DFT (LDA) predicts that the (110) surface of MnAu4 (I4/m) (13.6 Å film) (remark: doubtful: it includes the strain energy of another functional's geometry) has a surface formation energy of 2.04 J m⁻². MACE-MPA-0 (machine-learned potential) predicts that ordered FeGe0.5Si0.5 (P2_1) has a bulk modulus B of 155 GPa.